Compound & Symmetry & System & Functional & Cell volume per atom [Å^3/atom] \\
\hline
PtTiS$_{2}$Se$_{2}$ & P-3m1 & -2.25% biaxial strain in the (11-20) plane & r²SCAN+rVV10 & 20 \\
AlAgSiO$_{4}$ & I-4 & - & DFT-PBEsol & 13 \\